Calculated properties

Within hybrid DFT (HSE06), Pt3Ru in I4/mmm (keeping the RuIr3 lattice) is found to have a calculated energy band gap of 0.00 eV.